DFT results

RhCl(PF3)2(ads) → Rh(PF3)2(ads) + Cl(ads) on the Rh(111) surface was studied in RPBE//rev-vdW-DF2 (remark: it probably has a faster way to split; the top lies below the separated reactants or products), where its forward barrier Ea,fwd, referenced to the adsorbed reactant equals -0.13 eV and its apparent activation energy relative to the gas-phase reactant equals -1.61 eV.
Within rev-vdW-DF2, the decomposition of H2O* to OH* + H* over Mo(110) in the presence of coadsorbed cyclopentadienyl (Cp) at 2.3 nm⁻² (1.75 nm² cell) (remark: this method missed its lab check on clean surfaces' barriers) is found to have a forward barrier Ea,fwd, referenced to the adsorbed reactant of 0.35 eV and a reverse reaction barrier with respect to separately adsorbed products of 1.72 eV.